Computed values

Task: estimate the PBE+U result for LiYVO4 in P4/nmm.
Answer: volume per atom 11.9 A^3/atom

Q: What does rev-vdW-DF2 give for TaWTe4 in P-6m2?
A: The volume per atom is 26.2 A^3/atom.